{"compound": "(101) surface of α-cristobalite SiO₂ with a single-silanol density of 4.9 nm⁻²", "system": "Cl atom (in Cl3HfMgO; bonded to Hf) of the adsorbed product of the step Mg-O-H* + HfCl4 → Mg-O-HfCl3* + HCl (earlier: MgCp2 binds at O-H and loses Cp as CpH, then H2O replaces the grafted group's Cp with OH, releasing CpH), coverage 0.61 per nm²", "method": "PBEsol ΔSCF on r2SCAN+rVV10 geometries", "remark": "its lab check passed, but had no case like this; the product may have lower forms", "binding energy Eb of the chlorine 2p3/2 level with respect to the vacuum level of the surface without adsorbates (calibrated to one measured line) [eV]": 204.87}
{"compound": "Ru(0001), with a quarter layer of O in hcp hollows (2×2)", "system": "Cl atom (in ClP; bonded to P) of reacted PCl3 (split into ClP (on O and Ru) and 2 × Cl (on Ru)), coverage 0.99 per nm²", "method": "PBEsol ΔSCF on r2SCAN+rVV10 geometries", "remark": "its lab check passed, but had no case like this; other products may be lower", "Cl 2p3/2 BE (vs. EF, one-point calibration to experiment) [eV]": 198.62}